We ran PBE0-D3(BJ)//ωB97X-D3(BJ) on the gas-phase dissociative ionization e⁻ + MgCl(NMe2) → MgCl⁺ + NMe2 + 2 e⁻ (remark: not checked against measurements) and found that its thermochemical threshold energy at 0 K is 10.45 eV. We ran PBE0-D3(BJ)//ωB97X-D3(BJ) on the reaction NbBr3(g) + e⁻ → NbBr2(g) + Br⁻(g) (remark: not checked against measurements) and found that its thermochemical threshold energy at 0 K is 0.41 eV. When dissociative electron attachment to gas-phase XeF4 yielding XeF3⁻ + F is calculated with ωB97M-V//ωB97X-D3(BJ) (remark: not checked against measurements), the thermochemical threshold energy at 0 K is -2.04 eV. We ran B2GP-PLYP-D3(BJ)//ωB97X-D3(BJ) on the gas-phase DEA channel Ga(SiH3)2 + e⁻ → Ga(SiH3) + SiH3⁻ (remark: not checked against measurements) and found that its thermochemical threshold energy at 0 K is 0.24 eV. When the gas-phase ion-pair formation e⁻ + GeF4(NMe3) → GeF4⁻ + NMe3⁺ + e⁻ is calculated with ωB97M-V//ωB97X-D3(BJ) (remark: not checked against measurements), the thermochemical threshold energy at 0 K is 7.22 eV. We ran r2SCAN-D4//ωB97X-D3(BJ) on the gas-phase dissociative ionization e⁻ + SiMe2(OSiMe3)2 → (CH3)2SiOSi(CH3)2OSi(CH3)3 + CH3⁺ + 2 e⁻ (parent molecule: octamethyltrisiloxane) (remark: not checked against measurements) and found that its thermochemical threshold energy at 0 K is 13.83 eV. We ran PBE0-D3(BJ)//ωB97X-D3(BJ) on the gas-phase ion-pair formation e⁻ + Ru(allyl)Br(CO)2 → RuBr(CO)2⁻ + allyl⁺ + e⁻ (remark: not checked against measurements) and found that its thermochemical threshold energy at 0 K is 7.78 eV. When the gas-phase ion-pair formation e⁻ + SnCl2(OMe2) → SnCl2⁻ + Me2O⁺ + e⁻ is calculated with ωB97M-V//ωB97X-D3(BJ) (remark: not checked against measurements), the thermochemical threshold energy at 0 K is 8.89 eV. When the gas-phase ion-pair formation e⁻ + Ag(NH3) → Ag⁻ + NH3⁺ + e⁻ is calculated with PBE0-D3(BJ)//ωB97X-D3(BJ) (remark: not checked against measurements), the thermochemical threshold energy at 0 K is 9.14 eV. We ran ωB97M-V//ωB97X-D3(BJ) on the gas-phase reaction e + GeBrI3 → GeI3 + Br⁺ + 2e (remark: not checked against measurements) and found that its thermochemical threshold energy at 0 K is 14.56 eV. We ran PBE0-D3(BJ)//ωB97X-D3(BJ) on the gas-phase ion-pair formation e⁻ + AlEt2Cl → AlEt2⁺ + Cl⁻ + e⁻ (remark: not checked against measurements) and found that its thermochemical threshold energy at 0 K is 7.70 eV. When the gas-phase reaction e + Cu(NH2) → Cu⁺ + NH2 + 2e is calculated with B2GP-PLYP-D3(BJ)//ωB97X-D3(BJ) (remark: not checked against measurements), the thermochemical threshold energy at 0 K is 10.37 eV.